First-principles data

| compound | space group | case | functional | remark | change in unrelaxed cleavage energy per B atom with respect to the pristine crystal [eV] | peak cohesive stress in unrelaxed cleavage, approximated by the stress at r2SCAN's peak-stress opening [GPa] | peak traction change Δσ_max/σ_max,0 relative to the pure crystal (estimated at the r²SCAN peak opening) [%] |
|---|---|---|---|---|---|---|---|
| TaN | No. 187 | cleavage fracture on a (101̄0) plane decorated with B_N substitutional defects, WC-type structure, 2.95 B per nm² or 1 per 4 primitive surface cells, neutral cell, cleaved between planes 1.70 Å apart, N-terminated on one side and Ta-terminated on the other | PBEsol on rescaled r2SCAN geometries | not checked against measurements; may be of another magnetic state; the guest affects this cut only indirectly | -1.36 | 53.1 | -15.6 |